Computed values

- fcc Ir Σ11 (113)[1-10] symmetric tilt grain boundary containing Pt solute, substitutional at the most compressed Ir site, one solute per 0.86 nm²: r²SCAN (remark: this method missed its lab check) energy change on moving the solute from a substitutional site in bulk Ir to the segregation site 0.01 eV
- Ru at the coincidence boundary between Ir (111) and hexagonal wurtzite AlN (000-1) terminated by N, lowest-energy interstitial position, area per solute 0.77 nm², commensurate at 4:3 surface cells, twist angle of 30°, in-plane strains of 1% and 1% in AlN: r²SCAN (remark: not checked against measurements; an idealized interface, with no sites tried inside the AlN) energy change on moving the solute from a substitutional site in bulk Ir to the segregation site 0.34 eV